Calculated properties

1. a-SiO2 (4.1 OH/nm²), reaction O-H* + WCl5 → O-WCl4* + HCl at a full inhibitor layer of acetic acid (bound by AcOH + OH* → C2H3O2* + H2O; 3.4 per nm²), 1.45 nm² cell, gas at 10 Pa: transition-state theory on rev-vdW-DF2//r²SCAN+rVV10 (remark: not checked against measurements; one patch of a glass that a learned potential made; the slab has a lower form; with estimated vibrations) decadic logarithm of the rate coefficient in s⁻¹ for reaction out of the adsorbed state at 400 °C -6.3